substitutionally S-doped InAlP2 (P-4m2, 3.12% of P sites, 6.8×10²⁰ cm⁻³), ordered alloy, periodic array of neutral dopants, at the undoped r2SCAN lattice, no spin-orbit coupling
functional: LAK on r2SCAN geometries
remark: not checked against measurements
shift of the valence band edge on doping (aligned at the host's cores): -0.059 eV
spectral weight kept by the valence band edge: 98 %
share of the valence band edge on S: 1.0 %
shift of the conduction band edge on doping (aligned at the host's cores): -0.047 eV
spectral weight kept by the conduction band edge: 93 %
share of the conduction band edge on S: 2.8 %